DFT results

Compound; Symmetry; Theory; Remark; Energy of mixing from CaO and CaTe in the Fm-3m structure [meV/atom]
Ca4TeO3; #221; DFT-r2SCAN; doubtful: the cell and its end members may not have kept one structure; 722.0
Ca2TeO; #123; DFT-r2SCAN; doubtful: the cell and its end members may not have kept one structure; 725.9